DFT results

GaAlSb2 (space group Cm) / r2SCAN / average volume per atom: 23.4 Å3/atom
Sn3Si4Ge7 (space group R3m), (0001) plane strained biaxially by +0.5% / GFN1-xTB (tight binding) / average volume per atom: 25.2 Å3/atom
K2ClBr (space group R-3m), +1% biaxial strain in the (0001) plane / r2SCAN+D3(BJ) / average volume per atom: 32.9 Å3/atom
GeScSbSe2Te2 (space group I-4m2), +2.4% [001] uniaxial strain / PBE / average volume per atom: 29.1 Å3/atom
InGa3N2As2 (space group Pm), +2.25% biaxial strain in the (001) plane / PET-MAD-S 1.6 (machine-learned potential) / average volume per atom: 18.0 Å3/atom
Hg2ZnS2Se (space group P3m1) / PBE / average volume per atom: 25.7 Å3/atom
InGa4Sb5 (space group R3m), -0.5% uniaxial strain along [0001] / PBEsol / average volume per atom: 29.7 Å3/atom
Sn2GeSi7 (space group R3m), (0001) plane strained biaxially by -1.5% / r2SCAN / average volume per atom: 22.5 Å3/atom